{"formula": "Ca2LiO2Br", "sg": "R-3m", "xc": "r2SCAN", "hole mass (harmonic mean over directions) [m_e]": 1.064}
{"formula": "B2O4Zn", "sg": "C2/c, #15", "xc": "r2SCAN", "hole mass (harmonic mean over directions) [m_e]": 1.590}